crystal & symmetry & theory & static dielectric constant \\
\hline
In1 Rb2 S4 Sc1 & P-3m1, no. 164 & PBEsol & 13.5 \\